Simulation summary

[PBEsol on r²SCAN+rVV10 geometries] a free-standing (100) film of 6 cation layers cut from polar orthorhombic (Pca21) ZrO2, polar axis c, 1×2 cell, bare, doped with 1 Ba for Zr and 1 O vacancy per 51 Å² cell, dopants in the middle layers (remark: not checked against measurements): solution energy per Ba from rock-salt (B1) BaO, precipitating monoclinic ZrO₂ = 1.249 eV per Ba, absolute change in vacuum-level offset upon doping = 0.74 eV